Computed values

Task: estimate the r2SCAN+rVV10 result for Ta$_{2}$O$_{5}$ in Cmmm.
Answer: density 7.64 g/cm³, energy above competing phases 35 meV/atom and cohesive energy 7.51 eV/atom
Experimentally, Ta2O5 (phase not stated) has a density of 8.2 g/cm³ (printed as specific gravity) and a cohesive energy of 7.16 eV per atom (atomization enthalpy at 298 K, from measured heats, thermochemical cycle).

Task: estimate the mBJ result for NaHg$_{2}$AlBr$_{6}$ in P1.
Answer: calculated excess of the least direct gap over the band gap in mBJ 0.00 eV

Q: What does DFT (r2SCAN) give for Hf$_{2}$PoO$_{6}$ in P$\bar{3}$1m?
A: The density is 9.13 g/cm³, the energy above competing phases is 106 meV/atom and the cohesive energy is 6.34 eV/atom.

Task: estimate the DFT (r2SCAN) result for Ca$_{3}$B$_{2}$N$_{4}$ in Pm$\bar{3}$m.
Answer: density 2.59 g/cm³, energy above competing phases 27 meV/atom and cohesive energy 5.53 eV/atom
Experimentally, Ca3B2N4 (β, cubic, Im-3m) has a density of 2.511 g/cm³ (calculated from X-ray cell).

Q: What does DFT (r2SCAN) give for AlTi$_{3}$N$_{2}$ MAX phase?
A: The density is 4.64 g/cm³, the energy above competing phases is 15 meV/atom, the cohesive energy is 6.04 eV/atom and the states at Fermi level is 0.50 per eV per atom.

Task: estimate the hybrid DFT (HSE06) result for TaNbB$_{2}$O$_{8}$ in I$\bar{4}$m2.
Answer: calculated least direct gap 4.60 eV

Q: What does DFT (r2SCAN) give for Ruddlesden-Popper Ba2ZrO4 in I4/mmm?
A: The electronic permittivity is 4.15, the lowest optical vibration at Γ is 83 cm⁻¹, the highest vibration at Γ, with the longitudinal shift is 643 cm⁻¹ and the mean frequency of the polar vibrations is 123 cm⁻¹.

Q: What does DFT (r2SCAN) give for ScReC$_{2}$ in P6$_{3}$/mmc?
A: The density is 9.90 g/cm³, the energy above competing phases is 1 meV/atom, the cohesive energy is 7.15 eV/atom and the states at Fermi level is 0.05 per eV per atom.

Q: What does an independent-particle absorption spectrum (r2SCAN, shifted to HSE06's gap) give for Sr3MgTiN4 in Pnna?
A: The birefringence at 589 nm is 0.090, the refractive index at 589 nm is 2.42 and the calculated height of the onset of absorption above the band gap is 0.12 eV.

Task: estimate the r2SCAN+rVV10 result for RbSb$_{3}$Te$_{5}$ in Pnma.
Answer: net magnetic moment 0.00 μB/atom

Q: What does DFT (r2SCAN) give for Rh$_{3}$H$_{8}$ in I4/mmm?
A: The product of λ and the phonons' mean square energy in r2SCAN is 2544 meV² and the logarithmic mean energy of the phonons that couple is 53.1 meV.

Q: What does r2SCAN+rVV10 give for CaHg$_{2}$TiCl$_{6}$ in Fm$\bar{3}$m?
A: The net magnetic moment is 0.00 μB/atom.